DFT results

| compound | space group | case | functional | remark | result |
|---|---|---|---|---|---|
| CsClF2 | Pnnm | (010) surface, 7.6 Å film | DFT-r2SCAN | - | EA 2.9 eV |
| ZnTa2N4 | Fd-3m | - | DFT-HSE06 | - | computed energy gap 0.6 eV |
| Cd2Zn3S2Te3 | R3m, No. 160 | - | PET-OMat-S (machine-learned potential) | - | frequency of the lowest Γ-point optical mode (negative values denote imaginary frequencies) 21.80 cm-1 |
| Ba2MnSi3 | Fmmm, No. 69 | - | SevenNet-0 (machine-learned potential) | - | average volume per atom 26 Å3/atom |
| Ga2SbBi | P-4m2, No. 115 | neutral gallium on the antimony site, 32-atom cell, from the pure elements | SOGGA | doubtful | E_f 0.6 eV |
| AgSbS2 | Pnma, No. 62 | - | DFT-PBEsol | - | hole conductivity effective mass (directional harmonic mean) 1.677 m0; Hill shear modulus 15.08 GPa; VRH-averaged elastic modulus E 40.53 GPa; Poisson's ratio (Voigt–Reuss–Hill average) 0.344; longitudinal wave velocity of the polycrystalline aggregate 3.429 km s⁻¹ |
| Y4CuSeS2 | P2/m, No. 10 | scandium substituting for yttrium (next to 2 Cu, 3 S and 1 Se), 1 in 16 | DFT-r2SCAN | - | cell parameter a 6.923 angstrom; unit cell dimension b 3.895 angstrom; c 6.940 angstrom; mean distance between the dopant and its 6 nearest neighbours 2.729 angstrom; relative variation of the volume per atom -1.031 % |
| (010) SnHg3Se4 surface | Pmn21, No. 31 | 15.0 Å film | rev-vdW-DF2 | - | ionization potential 4.7 eV |
| L12 PtCu3 | - | antimony substituting for copper, 1 in 24 | mTASK | - | near-Fermi-level density of states (DOS, window half-width ≈ 0.4 eV) 0.272 states/eV per atom |
| (110) Pd8Si2S surface | C2/m, No. 12 | 7.6 Å film | PBEsol+DMFT | - | largest long-lived d-shell local moment in the paramagnetic state 0.027 Bohr magnetons; maximum equal-time d-shell moment 0.739 Bohr magnetons; effective mass enhancement 1.036 |
| (100) EuIr2Si2 surface | I4/mmm, No. 139 | 8.1 Å film | SevenNet-l3i5 (machine-learned potential) | - | surface energy γ 1.5 J/m2 |
| (101) Ti3Sb surface | I4/mcm, No. 140 | 11.6 Å film | DFT-r2SCAN | - | work function 3.7 eV |
| (110) MgZr4Zn surface | P4/mmm, No. 123 | 4.4 Å film | DFT-PBEsol | - | work function 3.7 eV |
| Ni2Ge | P63/mmc, No. 194 | iron substituting for nickel (11-fold site), 1 in 24 | DFT-PBEsol | - | near-Fermi-level density of states (DOS, window half-width ≈ 0.4 eV) 0.584 states/eV per atom; spin polarisation near the Fermi level -2.06 %; total spin magnetic moment of the cell 1.51 Bohr magnetons; largest on-site spin moment 1.210 Bohr magnetons |
| MoSi2-type Au2Al | I4/mmm, No. 139 | germanium substituting for aluminum, 1 in 16 | DFT-PBEsol | - | near-Fermi-level density of states (DOS, window half-width ≈ 0.4 eV) 0.248 states/eV per atom |
| CdSiP2 chalcopyrite | - | manganese substituting for silicon, 1 in 10 | SCAN+rVV10 | doubtful: it includes the strain energy of another functional's geometry | ΔE_sub 1.2 eV |
| TiRuPtAl | P4mm | (110) surface, 4.4 Å film | PET-OMat-S (machine-learned potential) | - | surface energy γ 1.6 J/m2 |
| KNaPH | P3m1 | (11-20) surface, 14.9 Å film | DFT (LDA) | - | EA 2.3 eV |
| 6H-BaFeO3 | - | neutral oxygen self-interstitial, 30-atom cell | DFT-r2SCAN | - | maximum host-atom displacement 0.217 angstrom |
| CaLa2O4 | Fd-3m, No. 227 | neutral lanthanum vacancy, 28-atom cell | DFT-PBEsol | doubtful | total spin magnetic moment of the cell 3 Bohr magnetons; largest on-site spin moment 0.540 Bohr magnetons |
| (110) D03 Mg3Tb surface | - | 5.1 Å film | DFT-PBEsol | - | nearest-neighbor distance averaged over all atoms 3.135 angstrom; film thickness measured between the outermost atomic centers 3.405 angstrom; smallest interatomic separation 3.110 angstrom |
| (101) Pt3Ga surface | I4/mcm, No. 140 | 4.5 Å film | TM | - | computed energy gap 0.0 eV |
| (10-10) hexagonal Laves phase MgIr2 surface | - | 8.9 Å film | DFT-r2SCAN | - | nearest-neighbor distance averaged over all atoms 2.630 angstrom; film thickness measured between the outermost atomic centers 7.578 angstrom; smallest interatomic separation 2.426 angstrom |
| CdZnS2 | Pmm2 | P substituting for S (next to 4 Cd), 1 in 12 | DFT-r2SCAN | doubtful: the moment doesn't fit the electron count, so bands are partly filled on this k-mesh | computed widest gap in the density of states around E_F 1.196 eV; computed E_gap (HOMO-LUMO) 0.000 eV |